a-SiO2 (4.1 Si-CH3/nm²), C atom (in a molecule with no bond to the surface; bonded to 3 H and C; one of 4 alike) of intact adsorbed Si(OEt)4, adsorption density 0.69 nm⁻² by HSE06 ΔSCF on r2SCAN+rVV10 geometries (remark: not checked against measurements; one small patch, and a learned potential made the glass) => core-level C 1s binding-energy shift (relative to C bonded to 3 H and C in gaseous Si(OEt)4) -1.11 eV